First-principles data

TASK run on •As≡Ga2Al dangling bond with an added F, near the Al2O3/GaAs(001) interface with As termination, 1.0 Å inside GaAs from interface 2, where its bottom As-terminated (001) surface meets Al2O3 (remark: one site in one model; one charge is only metastable; a lower structure may be missing; the passivant also bonds to other atoms; the passivant doesn't stay bonded at the defect; includes a wider rearrangement of the stack; the defect moves or rebonds away from this site; the same calculation in HSE06 missed its lab check) finished: trap energy E_T − E_V for the 0/-1 transition, with respect to the GaAs valence band = -0.17 eV